Calculated properties

Task: estimate the r2SCAN+rVV10 result for AlEt3 adsorbed on Si(100)-(2×1), with one H on each dimer atom (coverage 0.85 per nm², intact).
Answer: net Bader charge of the adsorbate -0.01 e and VL shift upon adsorption 0.20 eV

Task: estimate the rev-vdW-DF2 result for CH adsorbed on Si-terminated MnP-type RhSi(011) (axes b < a < c).
Answer: net Bader charge of the adsorbate -1.29 e, Δφ on adsorption at 1.58 nm² per adsorbate -0.11 eV and ω_max of the adsorbate (harmonic) 3032 1/cm

Task: estimate the rev-vdW-DF2 result for CH3NC(CH3)(O)NCH3 on Cu(111).
Answer: net Bader charge of the adsorbate -1.15 e, Δφ on adsorption at 0.9 nm² per adsorbate -0.76 eV and ω_max of the adsorbate (harmonic) 3043 1/cm

Task: estimate the r2SCAN+rVV10 result for SiCl4 adsorbed on bare β-Si3N4(0001) (coverage 0.67 per nm², intact) (remark: the surface is metastable, as it has a lower form; at best metastable, as a reacted form is lower in r2SCAN+rVV10).
Answer: net Bader charge of the adsorbate -0.01 e and VL shift upon adsorption -0.50 eV

Q: What does r2SCAN+rVV10 give for CH3I on hydroxylated α-Al2O3(0001) with 15.3 bridging OH per nm² (coverage 0.73 per nm², intact)?
A: The net Bader charge of the adsorbate is 0.00 e and the VL shift upon adsorption is -0.22 eV.

Q: What does rev-vdW-DF2 give for CH/Ru(0001) with 9.8 CH nm⁻² preadsorbed (1.02 nm² cell)?
A: The net Bader charge of the adsorbate is -0.43 e, the ΔΦ_ads is -0.08 eV and the ω_max of the adsorbate (harmonic) is 2987 1/cm.

Q: What does r2SCAN+rVV10 give for RuCp2 adsorbed on bare cubic TaN(100), distorted (coverage 0.65 per nm², intact) (remark: the thin slab distorts; the surface is metastable, as it has a lower form)?
A: The net Bader charge of the adsorbate is -0.02 e and the change in work function on adsorption (ΔΦ) is -0.53 eV.

Q: What does r2SCAN+rVV10 give for atomic F adsorbed on hydroxylated monoclinic HfO2(-111), with 2.3 terminal OH, 2.3 bridging OH and 2.3 H2O per nm² (coverage 0.76 per nm²)?
A: The net Bader charge of the adsorbate is -0.77 e, the VL shift upon adsorption is 0.19 eV and the modulus of the adsorbate's Hirshfeld-projected spin magnetic moment is 0.00 μ_B.